Computed values

1. ordered Sr$_{2}$Sb$_{0.5}$As$_{0.5}$ (P4/mmm, tetragonal), Ba-on-Sr substitution (BaSr), substitution level 1/16: GGA-PBEsol density of states within about 0.4 eV of the Fermi energy 0.557 states/eV per atom
2. Ti4CdCu (Pmmn): EV93 calculated band-gap energy 0.00 eV
3. ZrRuSb (F-43m), (110) surface, 11.1 Å film: DFT-LDA vacuum work function 4.18 eV
4. Pt$_{3}$S$_{5}$Te (Cm, monoclinic), sheet, 2-layer stack: DFT-LDA (remark: doubtful) conduction band minimum below the vacuum level 4.51 eV
5. Al$_{2}$AsGa$_{2}$Sb$_{3}$ (Pm, monoclinic), neutral Ga vacancy defect (VGa) (site 2 of 4), 32 atoms per supercell, pure elements as reference: r²SCAN (remark: doubtful) energy of formation 2.52 eV
6. BiSe$_{2}$Ti (P$\bar{6}$m2, hexagonal), (11$\bar{2}$0)-oriented surface, 7.0 Å thin film: SevenNet-l3i5 (machine-learned potential) surface energy 0.58 J m⁻²
7. CuS$_{4}$SrTa (P2$_{1}$/m, monoclinic), Mg-on-Cu substitution (MgCu), substitution level 1/4: r2SCAN+D3(BJ)-ATM (remark: doubtful: it relaxed to a cell whose proportions differ from the given one's by over 8%) calculated largest energy gap near the Fermi level 1.746 eV, calculated E$_{LUMO}$ − E$_{HOMO}$ 0.281 eV
8. LiNbO3-type magnesium titanium trioxide (R3c, rhombohedral), Br-on-O substitution (BrO), substitution level 1/24: PBEsol+DMFT max. long-lived d moment (PM state) 0.909 μ_B, highest instantaneous on-site magnetic moment of the d electrons 1.403 μ_B
9. Au$_{3}$Bi$_{2}$In$_{2}$ (C2/m, monoclinic), (001)-oriented surface, 17.2 Å thin film: r²SCAN vacuum work function 3.98 eV
10. Mg2ZnV2O8 (C2/m): AM05 orientationally averaged effective hole mass (harmonic average) 1.574 mₑ
11. MgSc$_{2}$Sn$_{2}$ (P4/mbm, tetragonal): PET-MAD-S 1.6 (machine-learned potential) B$_{0}$ 67 GPa
12. S$_{5}$Te$_{2}$Zn$_{7}$ (Cm, monoclinic), neutral Zn antisite on the Te site (ZnTe) (site 1 of 2), 28 atoms/cell: r²SCAN average outward relaxation of the first-neighbor shell around the defect -0.103 Å, max. displacement of host atoms 0.541 Å
13. Pb₃SSeTe (P3m1): v2-sregTM calculated largest energy gap near the Fermi level 0.681 eV, calculated E$_{LUMO}$ − E$_{HOMO}$ 0.681 eV
14. GeIn$_{4}$S$_{3}$ (Pmmn, orthorhombic): HSE density of states within about 0.4 eV of the Fermi energy 0.214 states/eV per atom
15. MnPbTeO6 (P312), F substituting for O, 16.7% F: HISS (remark: not the ground state) calculated largest energy gap near the Fermi level 3.890 eV, calculated E$_{LUMO}$ − E$_{HOMO}$ 3.890 eV, total spin moment per cell 4 μ_B, largest single-site spin moment (m$_{max}$) 3.503 μ_B
16. orthorhombic tungsten(IV) telluride: rVV10 E$_{f}$ -0.01 eV/atom; vs measured: formation enthalpy -38 kJ/mol (single crystal, 298.15 K, fluorine combustion calorimetry)
17. Al$_{4}$NbTaTi$_{2}$ (I4/mmm, tetragonal): HISS density of states within about 0.4 eV of the Fermi energy 0.419 states/eV per atom
18. LaCr2P2 (I4/mmm), (101) surface, 3.6 Å film: rMS-RPBEl net spin moment 0.26 μ_B/atom
19. AgSbSe (Pnma, orthorhombic), (010)-oriented surface, 4.3 Å thin film: HSE ionization potential (IP) 5.30 eV
20. Ba$_{3}$Nb$_{2}$S$_{7}$ (I4/mmm, tetragonal): HSE density of states within about 0.4 eV of the Fermi energy 0.223 states/eV per atom
21. NaCN$_{4}$H$_{3}$O (Pmma, orthorhombic), sheet, 1-layer: MS1 (remark: doubtful) orientationally averaged effective hole mass (harmonic average) 2.024 mₑ
22. CoRu$_{2}$Sc$_{3}$ (P4/mmm, tetragonal): GGA-PBEsol E$_{f}$ -0.46 eV/atom
23. Ag$_{2}$In$_{2}$SSe$_{2}$Te (C2, monoclinic): PET-OMat-S (machine-learned potential) speed of sound (shear waves, polycrystal) 1.634 km/s, Debye characteristic temperature from elastic data 177.3 K
24. AuI$_{4}$O$_{12}$Rb (C2, monoclinic), neutral Au antisite on the I site (AuI) (site 1 of 2), 36 atoms/cell: r²SCAN average outward relaxation of the first-neighbor shell around the defect -0.088 Å, max. displacement of host atoms 0.804 Å
25. ordered YTe$_{0.5}$Se$_{0.5}$ (P6$_{3}$/mmc, hexagonal), neutral Te antisite on the Se site (TeSe), 32 atoms/cell: GGA-PBEsol density of states within about 0.4 eV of the Fermi energy 0.355 states/eV per atom
26. CrF$_{6}$Ge$_{2}$ (P$\bar{1}$, triclinic), sheet, 2-layer stack: rVV10 cleavage energy 0.27 J m⁻²
27. ordered InP$_{0.5}$As$_{0.5}$ (Pmn2$_{1}$, orthorhombic), (110)-oriented surface, 8.2 Å thin film: MGGAC ionization potential (IP) 5.33 eV
28. tungsten(IV) chloride (C2/m, monoclinic), neutral Cl vacancy defect (VCl) (site 2 of 3), supercell size: 40 atoms, chemical potential limit: Cl-rich: MS-B86bl (remark: doubtful: it includes the strain energy of another functional's geometry) energy of formation 2.45 eV
29. AlCrF$_{6}$ (P$\bar{3}$1c, trigonal), Hg-on-Al substitution (HgAl), substitution level 1/6: PBEsol+DMFT max. long-lived d moment (PM state) 2.906 μ_B, highest instantaneous on-site magnetic moment of the d electrons 3.003 μ_B
30. NbSnTi$_{2}$ (Ama2, orthorhombic), (110)-oriented surface, 8.5 Å thin film: HSE calculated band-gap energy 0.00 eV
31. AuCu4In (F-43m), neutral Au-on-In antisite, 24-atom cell: LDA (VWN) density of states within about 0.4 eV of the Fermi energy 0.334 states/eV per atom
32. Cs$_{2}$F$_{5}$OV (I4mm, tetragonal), (100)-oriented surface, 6.2 Å thin film: GGA-PBEsol surface energy 0.12 J m⁻²